crystal, symmetry, case, functional, remark, result
scandium indium oxide Sc4In2O9, "P-3c1, no. 165", chromium dopant on a scandium site, HSE06, -, charge-state transition level (0/-) referenced to the VBM 4.69 eV; charge-state transition level (0/-) under the CBM 0.74 eV
MgZn2O3, Imm2, Li on Mg's site, r2SCAN with HSE06 band edges, further charges may be stable, unpaired-spin count for q = 0 1; unpaired-spin count for q = -1 0.00